Simulation summary

clean Si$_{0.25}$Ge$_{0.75}$(001)(2×1), gain peak (mostly the scissor of PH2 bonded to Si) in the infrared difference spectrum (after less before, reacting groups only, field normal to the surface, 20 cm-1 line width) of the step PH3(g) → PH2* + H* (at the two atoms of one dimer (bare Si and bare Si)), 2.5 nm² cell
functional: r2SCAN+rVV10
remark: the product may have lower forms
harmonic frequency ω: 1072 cm^-1

the reaction Pt(CH3)3(Cp)* → Pt(CH3)3* + (Cp)* on Si-terminated PtSi(011) (axes b < a < c) precovered with 3.8 N(CH3)2 per nm², 1.58 nm² cell
functional: harmonic transition-state theory on r2SCAN+rVV10//rev-vdW-DF2
remark: the same calculation in rev-vdW-DF2 missed its lab check on clean surfaces' barriers; DFT didn't follow the whole path; may be too fast, as any rise to the separated fragments isn't counted
log₁₀ of the forward rate constant k$_f$ (s⁻¹) at 200 °C: 2.2
log₁₀ of the forward rate constant k$_f$ (s⁻¹) at 300 °C: 3.9
log₁₀ of the forward rate constant k$_f$ (s⁻¹) at 400 °C: 5.1
log₁₀ of the reaction probability per gas-surface collision at 300 °C, without blocking by the layer: -9.4

an O vacancy with added H near the interface of SiO2 on the polar faces of GaN, 5.8 Å into the amorphous SiO2 from interface 1, the Ga face, (0001), of GaN against SiO2
functional: HISS
remark: one site in one model; includes a wider rearrangement of the stack; not checked against measurements
binding energy E$_b$ referenced to an isolated H atom, positive for a bound state, with the defect charge unchanged at +1: 4.33 eV

rocksalt magnesia, point defect $\mathrm{Nb_{Mg}}$, net spin 0 μB at charge +3 and 1 μB at charge +2
functional: HSE
remark: such values missed their lab check
Franck–Condon shift d$_{FC}$ in charge state +3, from the geometry of charge state +2: 1.25 eV
Huang–Rhys S of the final charge state +3 after a vertical transition at the geometry of charge state +2: 15
effective harmonic phonon energy of the q = +3 potential energy curve in the +3/+2 configuration coordinate diagram: 79 meV
Franck–Condon shift d$_{FC}$ in charge state +2, from the geometry of charge state +3: 1.27 eV
Huang–Rhys S of the final charge state +2 after a vertical transition at the geometry of charge state +3: 16
effective harmonic phonon energy of the q = +2 potential energy curve in the +3/+2 configuration coordinate diagram: 76 meV

α-cristobalite SiO2(101) with 4.9 single silanols per nm², band of the O-H stretch of weakly hydrogen-bonded OH bonded to Si (the lower in wavenumber of 2 such; 3 modes per cell) at the reacting site before the step O-SiMe3* + WF6 → O-WF5* + SiMe3F (earlier: SiMe3(NMe2) binds at O-H and loses NMe2 as HNMe2), 1.6 nm² cell
functional: rev-vdW-DF2
average length of the stretching bonds: 0.981 Å

added Mo atom in a-ZrSiO$_4$, charge +4, Fermi level at mid-gap, mean over cells' lowest sites
functional: r2SCAN+rVV10 on r2SCAN geometries
remark: not checked against measurements; a learned potential made the glass
dissolution energy relative to bulk Mo: 1.35 eV
solution energy referenced to the isolated Mo atom: -4.64 eV

adsorbate-free Ru(0001), C atom (bonded to 3 H and C) of intact adsorbed HNEtMe, coverage 0.99 per nm²
functional: r2SCAN ΔSCF on r2SCAN+rVV10 geometries
remark: its lab check passed, but had no case like this
E$_B$(C 1s) (E$_F$ = 0, calibrated to one experimental line): 284.69 eV

VSi2 in P6222, free-standing 0.95 nm diameter [0001] nanowire, 36 atoms per repeat, as V12Si24, 300 K, current along the wire
functional: RPBE on rescaled r2SCAN geometries
remark: not checked against measurements
ballistic conductance: 1.63 G₀
ballistic conductance per unit cross-sectional area: 0.173 ×10¹⁵ S/m²
ballistic conductance per area normalized to the bulk value: 0.418
electrical conductivity normalized to the bulk value for the same constant relaxation time: 0.163
majority-spin fraction of the ballistic conductance: 56 %

freestanding (101)-oriented Hf$_{0.5}$Zr$_{0.5}$O$_2$ thin film 8 cation layers thick, cut from the ferroelectric orthorhombic Pca2_1 phase, polar axis c, Hf and Zr in alternate planes, with 1 HCl taken up on each face per 37 Å² cell
functional: r2SCAN+rVV10
remark: not checked against measurements; it may have no barrier to the lower form; only metastable
cation layer 1 effective coordination number (layers numbered from the +P face): 5.8
cation layer 2 effective coordination number (layers numbered from the +P face): 6.4
cation layer 3 effective coordination number (layers numbered from the +P face): 6.6
cation layer 4 effective coordination number (layers numbered from the +P face): 6.5
cation layer 5 effective coordination number (layers numbered from the +P face): 6.4
cation layer 6 effective coordination number (layers numbered from the +P face): 6.5

Ba$_4$Hf$_3$O$_{10}$ (Ruddlesden-Popper), (001) film at -2% biaxial strain, space group Cmce, the ideal Ruddlesden-Popper cell's axes a ≤ b
functional: PBEsol on r2SCAN+rVV10 geometries
remark: this method missed its lab check
optical dielectric constant ε$_{opt}$ (E ∥ a): 4.61
ε$_∞$ (E ∥ b): 4.61
high-frequency relative permittivity parallel to the c axis: 4.61

Hf$_{0.5}$Zr$_{0.5}$O$_2$ (polar orthorhombic Pca2₁) doped with Ga on 12.5% of the cation sublattice and charge-balanced by vacancies on 3.12% of O sites, (111) film at +2% biaxial strain, one quasi-random Hf14Zr14Ga4O62 cell, lowest unconstrained path found for polarization reversal in 32 formula units
functional: r²SCAN
remark: not checked against measurements; the polar phase is strongly distorted
polarization switching barrier: 62.6 meV per formula unit

aluminum nitride in P6$_3$mc, #186, Sc_Al at an a-type edge threading dislocation, Burgers vector 1/3⟨11-20⟩, line along [0001], glide plane (1-100), core structure: 4 ring, one defect per 10.0 Å of line
functional: r²SCAN
nearest-neighbor distance of Sc in bulk, q = 0: 2.04 Å
Löwdin charge of Sc in the bulk, charge state 0: 1.18 e
ΔV$_{rel}$ (bulk, q = 0): 7.1 Å³

clean NiAl(110), ordered monolayer of the phosphonic acid C11H26NO3P (R-PO(OH)2 → RPO3H* + ½ H2, R = 11-aminoundecyl), 3.46 molecules per nm², 2 per cell
functional: rev-vdW-DF2
remark: this kind of calculation missed its lab check
adlayer thickness from the outermost atom of the uncoated surface to that of the adsorbates, disregarding hydrogen: 13.3 Å

zinc-blende InP in F-43m, P on In's site next to P on In's site, charge -2, C1 symmetry, local vibrational mode: the 2nd highest of 10 found about its light atoms
functional: r²SCAN
remark: further local modes may be missing
harmonic frequency ω: 461 cm^-1
harmonic vibrational frequency (64-site supercell, single k-point): 460 cm^-1

reaction Al(C2H5)2(dmap)* → Al(C2H5)(dmap)* + C2H5* on Al-terminated θ-CuAl2(001), dmap: 1-dimethylamino-2-propoxide
functional: rev-vdW-DF2
remark: this method missed its lab check
reaction barrier measured from the adsorbed reactant: 0.50 eV
transition-state energy referenced to the vapour-phase reactant: -1.31 eV

β-Si3N4(0001) with 6.0 NH2 and 6.0 NH per nm², after adding 5.3 HCl per nm², one impact of a neutral 50 eV Ar atom, incident along the normal, aimed at a point 0.1 Å from the highest Si atom, on a line that passes 1.22 Å from H 4.1 Å above the top and 0.33 Å from H 3.1 Å above the top, slab at 0 K, depths below the host's highest atom, negative above it
functional: r2SCAN molecular dynamics
remark: the total energy wasn't well conserved; one trajectory, not a mean
kinetic energy of the impinging particle at a simulation time of 0.8 fs: 50.01 eV
kinetic energy of the impinging particle at a simulation time of 5 fs: 49.97 eV
kinetic energy of the impinging particle at a simulation time of 9.2 fs: 49.33 eV
kinetic energy of the impinging particle at a simulation time of 13.4 fs: 45.53 eV
kinetic energy of the impinging particle at a simulation time of 17.7 fs: 34.93 eV
kinetic energy of the impinging particle at a simulation time of 18.6 fs: 32.62 eV

bare Ge(111)-(2×2) surface with adatoms, reaction H2O(g) → OH* + H* (dissociative adsorption; OH goes to the Ge adatom and H to the Ge rest atom) at an adatom and the nearest rest atom (bare Ge and bare Ge), 1.66 nm² cell
functional: r2SCAN+rVV10
d(O–Ge) at the TS (bond formed): 1.97 Å
d(H–Ge) at the TS (bond formed): 1.75 Å
transition-state interatomic distance of the O–H bond broken in the reaction: 1.34 Å
lower bound on the magnitude of the imaginary frequency at the transition state: 1040 cm^-1

a-SiC:H (42 at.% H, Si$_{40}$C$_{44}$H$_{60}$), reaction Si-CH3 + H2S → Si-SH + CH4 of one molecule with one Si-CH3 bond, at one 1.88 Å bond picked as typical, with the attacked Si bonded to 4 C, and the leaving C to 3 H and 1 Si at angles of 106°, 108° and 120° to the bond
functional: r2SCAN on r2SCAN+rVV10 geometries
remark: the same calculation in r2SCAN+rVV10 missed its lab check on reaction energies; the glass is a bond-switching model
ΔE$_r$ (free gas + empty glass → reacted glass + free gaseous byproduct, < 0 if favorable): -0.81 eV

fluorinated wurtzite ZnO(10-10) with 11.9 F/nm², ligand transfer F* + B(OCH3)3 → OCH3* + BF(OCH3)2, which hands OCH3 to a top Zn atom (originally bonded to 4 F and 1 O), 1.34 nm² cell
functional: r2SCAN+rVV10
remark: this method missed its lab check on barriers; a higher saddle may lie on the way; a lower path may exist; the saddle covers only part of the step; the surface is metastable, as it has a lower form
reverse activation energy from the adsorbed products: 0.02 eV

OH-terminated amorphous InGaZnO$_4$ (6.9 OH nm⁻²), band of the Mo-O stretch of O bonded to Mo (the lower in wavenumber of 2 such; one mode per cell) at the reacting site after the step O-H* + O-MoO2Cl* → (O)2MoO2* + HCl (earlier: MoO2Cl2 binds at O-H and loses Cl as HCl), 1.2 nm² cell
functional: rev-vdW-DF2
remark: one small patch, and a learned potential made the glass; the product may have lower forms
average length of the stretching bonds: 1.742 Å

bare Pt(111) substrate, ordered monolayer of the sulfonic acid C12H26O3S (R-SO3H → RSO3* + ½ H2, R = dodecyl), 4.28 molecules per nm², 2 per cell
functional: r2SCAN+rVV10 on rev-vdW-DF2 geometries
remark: this kind of calculation missed its lab check; such changes were mostly too negative; includes a rearrangement of the surface
change in work function after coating (Δφ): -2.67 eV

GaAlSb2 in P-4m2, In on Ga's site, an ordered alloy
functional: DD-RSH-CAM
only stable charge state: 0.00 e

gallium zinc oxide (amorphous, 1 Ga per 1 Zn), Zn atom (bonded to 5 O; 3.98 Å from the defect) at an O vacancy holding one H (charge +1; as H on metal; the missing O was bonded to 1 Ga and 3 Zn; nearest metals Zn at 1.9 Å, Zn at 1.9 Å, Ga at 2.0 Å, Zn at 2.4 Å and Zn at 3.7 Å)
functional: HSE06 on r2SCAN geometries
remark: such values missed their lab check; a learned potential made the glass; the sign means little, as η is near 1
electric quadrupole interaction constant C_Q(⁶⁷Zn): -23.8 MHz

zirconium monocarbide in Fm-3m, #225, Ni diffusing by the vacancy mechanism, on Zr's site, paired with a vacancy of Zr
functional: optB86b-vdW on r2SCAN geometries
remark: not checked against measurements
solute–vacancy binding energy (positive = attractive): 2.50 eV

MoBr$_4$* → MoBr$_3$* + Br* on Cl-precovered, Si-terminated Mo$_3$Si(110) (7.4 Cl/nm²), 1.35 nm² cell
functional: harmonic transition-state theory on optB88-vdW//rev-vdW-DF2
remark: the same calculation in rev-vdW-DF2 missed its lab check on clean surfaces' barriers; the layer rearranges into a higher form than its reference, and a lower one may exist; any barrier to entering the layer is left out; may be too fast, as any rise to the separated fragments isn't counted
log₁₀ of the reaction probability per gas-surface collision at 300 °C, without blocking by the layer: -0.8

monoclinic β-Ga$_2$O$_3$ (C2/m) with 1.67% of the Ga atoms replaced by Bi (6.3×10²⁰ cm⁻³), periodic array of neutral dopants, site beside 6 O, at the undoped r2SCAN lattice, no spin-orbit coupling
functional: TASK on r2SCAN geometries
remark: not checked against measurements; other states lie between the host-like edges
theoretical Δ(E$_C$ − E$_V$) on doping for the host-like band edges: 0.142 eV

baddeleyite (zirconium oxide), point defect $\mathrm{Tc_{Zr}}$, net spin 3 μB at charge 0 and 2 μB at charge -1
functional: HISS
remark: the host also self-traps holes; such values missed their lab check
vertical PL energy, valence band hole captured by the defect at q = -1: 3.41 eV
vertical optical transition energy for hole ionization at q = 0: 5.27 eV

cubic yttrium(III) oxide in Ia-3, #206, point defect $\mathrm{Ca_{Y}}$, charge 0, spin 1/2, on the Y site with 6 O at a mean 2.28 Å, about C1 symmetry, nucleus: O with 3 Y at 2.24 to 2.28 Å and 1 Ca at 2.37 Å, 2.96 Å from the atom with the most spin
functional: HSE
remark: a lower, rearranged state exists
¹⁷O principal hyperfine coupling constant (smallest in magnitude): 1.75 MHz
¹⁷O HFC principal value A$_{ii}$ (second largest in magnitude): 1.80 MHz
¹⁷O A-tensor eigenvalue of largest magnitude: -12.6 MHz
core spin-polarisation contribution to A$_{iso}$(¹⁷O): 3.93 MHz

single Zn adatom at an A step (with a square microfacet) of Hf(0001)
functional: GGA-PBEsol
remark: the same calculation in r2SCAN+rVV10 missed its lab check on metal adatoms
ΔE$_{ads}$ at the bottom of the step, from the free atom (negative for exothermic adsorption): -2.252 eV

initially bare α-Al2O3(1-102), after replacing 4.1 O per nm² by S, 1.22 nm² cell
functional: r2SCAN+rVV10
mean Bader charge before modification of surface Al bonded to 1 S of the added atoms: 2.58 e
avg. Bader partial charge, surface Al carrying 1 added S, after modification: 2.53 e
d$_{bb}$(Al–O), mean over intact back bonds, before modification, surface Al bonded to 1 added S: 1.887 Å
mean bond distance from surface Al carrying 1 added S to its back-bonded O neighbours, intact bonds, after modification: 1.899 Å

lone Zn ad-atom on Cu(110)
functional: transition-state theory on r2SCAN+rVV10
remark: this method missed its lab check on barriers
site-to-site jump frequency per path along the second-easiest direction at 25 °C: 0.31 s⁻¹
site-to-site jump frequency per path along the second-easiest direction at 100 °C: 140 s⁻¹
site-to-site jump frequency per path along the second-easiest direction at 250 °C: 150000 s⁻¹
site-to-site jump frequency per path along the second-easiest direction at 400 °C: 7.3e+06 s⁻¹

reaction of SiBr$_3$NH$_2$ with NH$_3$ to form SiBr$_2$(NH$_2$)$_2$ and HBr in the gas phase
functional: ωB97X-D3(BJ)
entropy change from separated reactants to the transition state on the singlet potential energy surface at 298 K and 1 bar: -166.2 J/(mol K)
ΔZPE‡ (singlet, relative to separated reactants): 11.4 kJ/mol